Simulation summary

Q: What does r2SCAN on r2SCAN+rVV10 geometries give for intact adsorbed SiH2Cl2 on AlN(0001), with OH on three in four of the top Al atoms and H2O on the rest (coverage 1.00 per nm²) (remark: the slab has an unscreened polarization field; the surface is metastable, as it has a lower form; at best metastable, as a reacted form is lower; a bond of the surface opens)?
A: The shift of the vacuum level by the adsorbate (relative to the adsorbate-free surface) is 1.10 eV.

Q: What does r2SCAN give for an In atom (bonded to 6 O; 2.74 Å from the defect) at an O vacancy holding two H (charge +2; as one H on metal and a hydroxyl; the missing O was bonded to 1 Ga and 2 Zn; nearest metals Ga at 1.9 Å, Zn at 2.0 Å, Zn at 2.5 Å, Ga at 3.3 Å and Zn at 3.4 Å) in amorphous In-Ga-Zn oxide (In:Ga:Zn = 1:1:2) (remark: not checked against measurements; a learned potential made the glass; without the cell's charged background, about 0.2 eV higher per unit of positive charge; with the core hole its sign may differ)?
A: The initial-state In 1s binding-energy shift (relative to its element's mean in the defect-free film) is 0.10 eV and the initial-state In 1s binding-energy shift (relative to the same atom without the defect) is 0.35 eV.

Q: What does HSE06 on r2SCAN geometries give for amorphous In-Ga-Zn oxide (In:Ga:Zn = 1:4:1) (defect-free) (remark: such values missed their lab check; a learned potential made the glass)?
A: The mean size of the quadrupole coupling C_Q of ¹⁷O (mean over 8 quenched samples) is 4.72 MHz, the mean size of the quadrupole coupling C_Q of ¹⁷O (lowest of 8 quenched samples) is 4.46 MHz, the mean size of the quadrupole coupling C_Q of ¹⁷O (highest of 8 quenched samples) is 5.05 MHz, the scatter (1σ) of the mean size of the quadrupole coupling C_Q of ¹⁷O (over 8 quenched samples) is 0.18 MHz, the mean size of the quadrupole coupling C_Q of ⁶⁷Zn (mean over 8 quenched samples) is 23.6 MHz and the mean size of the quadrupole coupling C_Q of ⁶⁷Zn (lowest of 8 quenched samples) is 18.7 MHz.

Task: estimate the HSE06 result for the W-H pair (W_{Hf}–H_{i}) in baddeleyite-type HfO2 (net spin 1 μB at charge -2 and 0 μB at charge -3) (remark: such values missed their lab check).
Answer: relaxation energy (charge -2, from the geometry of charge -3) 0.89 eV, Huang Rhys factor (charge -2, from the geometry of charge -3) 25, effective phonon energy (charge -2, along the -2/-3 configuration coordinate) 28 meV, relaxation energy (charge -3, from the geometry of charge -2) 0.84 eV, Huang Rhys factor (charge -3, from the geometry of charge -2) 22 and effective phonon energy (charge -3, along the -2/-3 configuration coordinate) 30 meV

Task: estimate the r2SCAN with a full core hole result for an O atom (of a hydroxyl; neighbours Ga at 1.99 Å (which has 5 O), Ga at 2.01 Å (6 O), In at 2.31 Å (6 O); H at 1.022 Å; 1.02 Å from the defect) at interstitial H (charge +1; as a hydroxyl; nearest metals Ga at 2.4 Å, Ga at 2.4 Å, Ga at 2.4 Å, In at 2.8 Å and In at 2.9 Å) in non-crystalline In-Ga oxide of metal composition In:Ga = 2:1 (remark: such values missed their lab check; a learned potential made the glass).
Answer: shift of the onset of the O K-edge absorption (relative to the same atom without the defect) 1.48 eV and shift of the centroid of the O K-edge absorption (relative to the same atom without the defect) 1.05 eV

Task: estimate the PBEsol ΔSCF on r2SCAN+rVV10 geometries result for a C atom (in a molecule with no bond to the surface; bonded to H and 2 C; one of 4 alike) of intact adsorbed benzotriazole on (101) face of alpha-cristobalite SiO2 with 2.4 O-bound trimethylsilyl groups and 2.4 OH groups per square nanometre (coverage 0.61 per nm²) (remark: not checked against measurements; one of several forms of this termination).
Answer: core-level C 1s binding-energy shift (relative to C bonded to H and 2 C in gaseous benzotriazole, a mean over 4 such atoms) -0.73 eV

Q: What does LAK on r2SCAN geometries give for an O atom (bonded to 1 In and 2 Ga; 3.09 Å from the defect) at an O vacancy holding one H (charge +1; as H on metal; the missing O was bonded to 2 In, 1 Ga and 1 Zn; nearest metals Ga at 1.8 Å, Zn at 2.1 Å, In at 2.2 Å, In at 2.5 Å and In at 3.4 Å) in amorphous multicomponent oxide with In, Ga and Zn cations in a mole ratio of 3:2:1 (remark: such values missed their lab check; a learned potential made the glass)?
A: The quadrupole coupling C_Q of ¹⁷O is 3.84 MHz.

Q: What does harmonic transition-state theory on RPBE//rev-vdW-DF2 give for cleavage of MoF5* into MoF4* + F* on a tetragonal MoSi2(112) slab terminated by Si and pre-covered by 3.2 N(CH3)2 per nm² (1.24 nm² cell) (remark: no saddle, as the path falls straight to the products; may be too fast, as any rise to the separated fragments isn't counted; further bonds break past the saddle)?
A: The log10 of the reaction probability per collision from the gas (300 °C, if the layer doesn't block it) is 0.0.

Task: estimate the RPBE result for magnesium diffusion along the Σ5 (310)[001] symmetric tilt grain boundary in fcc rhodium (remark: the same calculation in r2SCAN missed its lab check).
Answer: activation energy including any defect formation (along [1-30]) 1.83 eV

Task: estimate the PW6B95-D3(BJ)//ωB97X-D3(BJ) result for the gas-phase formation of Ir(OOH)Cl2 and HCl from IrCl3 and H2O2 by protonolysis (remark: the same calculation in ωB97M-V missed its lab check on transition metals' reaction enthalpies; a ground state's spin is unsure; strong spin-orbit coupling is left out).
Answer: reaction enthalpy at 298 K 11.0 kJ/mol

Task: estimate the r2SCAN+rVV10 result for a C monomer on bare ZrN(100) (remark: this method missed its lab check on barriers; the program warned about an electronic state).
Answer: hopping diffusion barrier in the easiest direction 2.060 eV

Task: estimate the r2SCAN with HSE06 band edges result for Mn on B's site in zinc-blende BP in F-43m (remark: a further charge may be stable; a charge may not be stable; this method missed its lab check).
Answer: lowest stable charge -1 e

Q: What does r2SCAN-D4/SMD//B3LYP-D4 give for the aqueous cleavage of the Si-O bond of Si(OH)2-O in the ring Si(OH)2O(SiH2O)4 (a cluster model of SiO2) by F⁻ with NH4⁺ (3 further explicit waters, etchant at 1 mol/L, its parts already together, associative path) (remark: this method missed its lab check)?
A: The Gibbs energy barrier at 25 °C (largest rise from the reactants or any minimum reached first) is 52.5 kJ/mol and the log10 of the Eyring rate per bond in s⁻¹ (25 °C, 1 mol/L of preassociated etchant) is 3.6.

Q: What does HSE06 give for S incorporated on the C sublattice (S_{C}) in 4H-SiC (4H polytype, charge +1, spin 1/2, on the hexagonal site of C, about Cs symmetry, nucleus: Si with 3 C at 1.84 Å and 1 S at 2.31 Å, with the most spin) (remark: the isotropic part lacks core polarization)?
A: The isotropic ²⁹Si hyperfine coupling a is -53.4 MHz and the axial ²⁹Si hyperfine coupling b (A∥ = a + 2b) is -30.4 MHz.

Q: What does a mean-field microkinetic model on r2SCAN+rVV10//rev-vdW-DF2 (worse than guessing on published processes) give for thermal ALD of Ir on Ir(100) using Ir(C2H4)2(acac) and N2H4 (doses: 10 Pa for 2 s then 100 Pa for 10 s, with 5 s purges, acac: acetylacetonate) (remark: this model missed its lab check; the precursor already loosens a ligand as it lands; the model has no sink for the precursor's carbon, so any that stays limits growth; no sign that the precursor is stable; saturation is unsure, as dense layers rebuild the surface)?
A: The highest temperature of the ALD window (scanned from 50 to 400 °C) is 400 °C.

Task: estimate the r2SCAN result for an O atom (bonded to 1 In, 2 Ga and 1 Zn at 1.86 to 2.15 Å) in amorphous multicomponent oxide with In, Ga and Zn cations in a mole ratio of 4:1:1 (defect-free, quenched sample 6) (remark: such values missed their lab check; a learned potential made the glass).
Answer: quadrupole coupling C_Q of ¹⁷O -2.04 MHz and field-gradient asymmetry η 0.48

Task: estimate the LAK on r2SCAN geometries result for an In atom (bonded to 5 O; 3.91 Å from the defect) at interstitial H (charge -1; as H on metal; nearest metals In at 1.8 Å, In at 1.9 Å, In at 3.1 Å, In at 3.3 Å and Ga at 3.4 Å) in amorphous In-Ga-Zn oxide (In:Ga:Zn = 3:1:1) (remark: such values missed their lab check, which had only other elements; a learned potential made the glass; usually not the lowest form at this charge).
Answer: quadrupole coupling C_Q of ¹¹⁵In 244 MHz

Task: estimate the r2SCAN+rVV10 result for polar orthorhombic (Pca21) ZrO2 with C on 3.12% of the anion sites and compensating vacancies on 3.12% of the O sites (stress-free, Zr32C2O60 cell, single domain, axis 1 the long one and 3 along the polarization as counted from fluorite) (remark: not checked against measurements).
Answer: piezoelectric constant e33 -0.82 C/m², piezoelectric constant e31 -0.69 C/m², piezoelectric constant e32 -1.28 C/m², piezoelectric constant e15 -0.03 C/m² and piezoelectric constant e24 0.93 C/m²

Q: What does rev-vdW-DF2 give for the band of the antisymmetric Si-H stretch of SiH3 bonded to Ge (one mode per cell) at the reacting site after the step Si2H6(g) → SiH3* + SiH3* (at two bonded surface atoms (bare Si and bare Ge)) on otherwise H-terminated Si(110) (1.3 nm² cell) (remark: not checked against measurements; the product may have lower forms)?
A: The infrared intensity (per cell, field normal to the surface) is 0.1 km/mol.

Q: What does DD-PBE0 on HSE06 geometries give for Hf on Al's site next to a vacancy of Al in alpha-Al2O3 in R-3c (charge -1, spin 1/2, about C1 symmetry, nucleus: Al with 6 O at 1.84 to 1.99 Å, 1.99 Å from the atom with the most spin)?
A: The quadrupole coupling eQVzz/h of ²⁷Al is 5.13 MHz and the net spin on the atom (in its Voronoi cell) is -0.006 electrons.

Q: What does HSE06 ΔSCF on r2SCAN+rVV10 geometries give for a surface As atom (bonded to 2 Ga and In, and to Si of the adsorbate; 0.5 Å below the adsorbate-free surface's top heavy atom) beside reacted SiH2Cl2 (split into ClH2Si (on As) and Cl (on Ga)) on clean (110)-oriented In0.5Ga0.5As surface (coverage 0.69 per nm²) (remark: its lab check passed, but had no case like this; the alloy is an ordered stand-in; other products may be lower)?
A: The core-level As 3d5/2 binding-energy shift (relative to the substrate's own line) is 0.55 eV.

Q: What does rev-vdW-DF2 give for CH3CH(CH3)OH adsorbed on Mo(110) precovered with 5.3 Br per nm² (1.12 nm² cell) (remark: this method missed its lab check on clean surfaces; the layer rearranges into a higher form than its reference, and a lower one may exist)?
A: The adsorption energy (negative if bound) is -0.77 eV and the change in adsorption energy from the clean surface (positive if weaker) is 0.26 eV.

Q: What does RPBE ΔSCF on r2SCAN+rVV10 geometries give for a C atom (bonded to 3 H and C) of intact adsorbed (1,3-cyclohexadiene)(methylcyclopentadienyl)iridium on bare Cu(111) (coverage 0.67 per nm²) (remark: not checked against measurements; partly dissociated, with a bond stretched by over 18%)?
A: The core-level C 1s binding-energy shift (relative to C bonded to 3 H and C in gaseous Ir(MeCp)(chd), after adding the adsorbate-free surface's work function) is -1.16 eV.

Task: estimate the binary-encounter-Bethe (BEB) theory on G0W0 levels//ωB97X-D3(BJ) result for gaseous MnCp2 (name: bis(cyclopentadienyl)manganese) (remark: not checked against measurements; a ground state's spin is unsure).
Answer: total electron-impact ionization cross section at 50 eV 27.8 Å², total electron-impact ionization cross section at 70 eV 29.3 Å², total electron-impact ionization cross section at 100 eV 28.6 Å², total electron-impact ionization cross section at 200 eV 22.9 Å², total electron-impact ionization cross section at 500 eV 13.7 Å² and total electron-impact ionization cross section at 1000 eV 8.39 Å²

Q: What does B3LYP-D4/C-PCM give for the first transition state in the aqueous oxidation of the Si-Si bond of SiF2-Si on an edge of a ten-atom cage cut from silicon and capped with H, as on a (100) face (a cluster model of silicon) by H2O2 with HF (3 further explicit waters, etchant at 1 mol/L, its parts already together, multistep oxidation; at this point: Si-O forms and H transfer)?
A: The Si-Si distance (bond to the leaving group) is 2.361 Å, the magnitude of the imaginary frequency is 498 cm-1, the Si-O distance (forming bond) is 2.011 Å and the angle between the forming bond and the bond to the leaving group is 86 degrees.

Task: estimate the PBEsol on HSE06 geometries result for the P-vacancy pair (P_{Ge}–v_{Ge}) in diamond-cubic Ge (at the measured lattice, charge -2, spin 1/2, about Cs symmetry, nucleus: Ge with 4 Ge at 2.45 to 2.49 Å, 4.33 Å from the atom with the most spin, mean of 2 alike) (remark: probably depends on the cell's size; sensitive to the k-mesh).
Answer: net spin on the atom (in its Voronoi cell) 0.031 electrons

Q: What does DD-r2SCAN give for Cu incorporated on the Ga sublattice (Cu_{Ga}) in zincblende GaP in F-43m, No. 216 (net spin 2 μB at charge 0 and 1 μB at charge -1) (remark: such values missed their lab check)?
A: The vertical emission energy if radiative (electron capture at charge 0) is 1.84 eV, the vertical photoionization energy (electron release from charge -1) is 2.05 eV, the vertical emission energy if radiative (hole capture at charge -1) is 0.31 eV and the vertical photoionization energy (hole release from charge 0) is 0.51 eV.

Q: What does rev-vdW-DF2//r2SCAN+rVV10 give for the reaction O-Hf(C5H5)(NMe2)2* + H2O → O-Hf(C5H5)(NMe2)(OH)* + HNMe2 (co-reactant's ligand exchange; following O-H* + HfCp(NMe2)3 → O-Hf(C5H5)(NMe2)2* + HNMe2; the grafted Hf is bonded to one O of the surface) on amorphous Ta2O5 with 4.7 OH/nm² (1.27 nm² cell) (remark: r2SCAN+rVV10 missed its lab check on barriers; a higher saddle may lie on the way; a lower path may exist; one patch of a glass that a learned potential made; other bonds change too; the barrier may be largely the molecule's release from another site; the path ends above the lowest product, and the step's own rise may be far lower; the starting surface has a lower form)?
A: The overall barrier (largest rise from any state to a later one, desorption included) is 1.22 eV.

Q: What does r2SCAN give for migration of the O_{N}–v_{N} pair in cubic BN in F-43m, No. 216 (path: the lowest for long-range travel, charge +2) (remark: the pair may not be bound; not checked against measurements)?
A: The migration barrier is 6.91 eV.

Q: What does r2SCAN+rVV10 give for Cl adsorbed on clean diamond C(100)-2×1 with unbuckled dimers, 11.9 atoms/nm² (1.01 nm² cell) (remark: r2SCAN+rVV10's magnetism here may be an artefact)?
A: The mean Bader charge (added Cl bonded to 1 C) is -0.19 e and the mean Cl-C bond length (added Cl bonded to 1 C) is 1.762 Å.

Task: estimate the r2SCAN+rVV10 result for the reaction Si-O + HBr → Si-Br + H-O of one molecule with one Si-O bond in Si30C10O55H30 supercell representing OSG (SiCOH) with 1 terminal methyl per 3 Si (at one 1.62 Å bond picked as typical, with the attacked Si bonded to 4 O, and the leaving O to 2 Si at an angle of 137° to the bond) (remark: the glass is a bond-switching model; the attacked bond doesn't fully break).
Answer: zero-point correction to the reaction energy (from the free gas and the empty glass) 0.15 eV

Q: What does r2SCAN with a full core hole give for an O atom (neighbours Ga at 1.84 Å (which has 5 O), Ga at 1.85 Å (4 O), Ga at 1.94 Å (5 O), Ga at 2.30 Å (5 O)) in non-crystalline Ga-Zn oxide of metal composition Ga:Zn = 5:1 (defect-free, quenched sample 2, 1 eV broadening, energy scale calibrated to ZnO's measured peak) (remark: such values missed their lab check; a learned potential made the glass)?
A: The onset of the O K-edge absorption (where the cross-section reaches 0.25 Mb) is 533.11 eV, the centroid of the O K-edge absorption (over 528 to 548 eV) is 539.67 eV, the peak energy of the O K-edge absorption (1st of 4 peaks) is 534.9 eV, the peak energy of the O K-edge absorption (2nd of 4 peaks) is 539.5 eV, the peak energy of the O K-edge absorption (3rd of 4 peaks) is 543.2 eV and the peak energy of the O K-edge absorption (4th of 4 peaks) is 546.1 eV.